DFT results

crystal & space group & system & functional & remark & result \\
\hline
monoclinic Ca$_4$HfPtO$_8$ & P2/m, #10 & -4.5% biaxial strain parallel to (010) & DFT-r2SCAN & - & spectral reflectance at 589 nm 15.20 %; index of refraction n for 589 nm light 2.278; k at 589 nm 0.017; index of refraction n for 193 nm light 2.270; k at 193 nm 0.633 \\
Pb2Ti4O9F2 & C2/m & +2% biaxial strain in the (010) plane & optB88-vdW & - & m$_e$* 1.54 m0 \\
monoclinic V$_2$OF$_5$ & C2, #5 & - & DFT-r2SCAN & - & net magnetization 0.38 Bohr magnetons per atom \\
monoclinic Hg$_3$SeTe$_2$ & C2, #5 & - & DFT-PBEsol & - & VRH shear modulus G 14.65 GPa; E$_{Hill}$ 38.04 GPa; VRH Poisson's ratio 0.299; longitudinal wave speed c$_L$ in a polycrystal 2.366 km s⁻¹; polycrystalline transverse sound velocity 1.268 km s⁻¹ \\
FeSe & R-3m & - & DFT-PBEsol & - & net magnetization 0.00 Bohr magnetons per atom \\
TiMo2Se6 & P3m1 & - & GFN1-xTB (tight binding) & doubtful: it relaxed to a cell whose proportions differ from the given one's by over 8% & volume 19.9 A^3/atom \\
monoclinic Fe$_2$Co$_2$Al$_7$ & C2/m, #12 & - & BEEF-vdW & doubtful & volume 13.3 A^3/atom \\
tetragonal Cr$_2$Ru$_3$Al & P4/mmm, #123 & - & optB88-vdW & - & average DOS within approximately ±0.2 eV of the Fermi level 0.864 states/eV per atom; spin polarisation near the Fermi level 68.33 %; largest local magnetic moment (spin contribution) 1.600 Bohr magnetons \\
tetragonal YZr$_4$O$_{10}$ & I4/m, #87 & sheared by +4.5% between the [110] and [001] axes & DFT-r2SCAN & - & average DOS within approximately ±0.4 eV of the Fermi level 0.517 states/eV per atom; strain energy per atom 4.856 meV/atom; shear stress σ$_s$ 3.029 GPa \\
monoclinic HfZr$_2$STe$_5$ & Cm, #8 & -1% biaxial strain parallel to (001) & r2SCAN+rVV10 & - & average DOS within approximately ±0.2 eV of the Fermi level 0.179 states/eV per atom \\
SrZrSeO6 & P312 & - & DFT-r2SCAN & - & computed lowest direct bandgap 2.618 eV \\
tetragonal VAu & P4/mmm, #123 & - & M11-L & - & computed energy gap 0.00 eV \\